## K$_{2}$YbMoO$_{8}$P (Ibca)
DFT-r2SCAN results
computed VBM–CBM gap: 0.99 eV

## Sn$_{2}$TlCsF$_{6}$ (Amm2)
DFT-HSE06 results
computed VBM–CBM gap: 3.61 eV

## CsAcSe$_{2}$O$_{8}$ (P$\bar{3}$)
DFT-HSE06 results
computed VBM–CBM gap: 5.99 eV

## Nb$_{3}$Li$_{2}$NaN$_{6}$ (C2/m)
DFT-r2SCAN results
computed VBM–CBM gap: 1.29 eV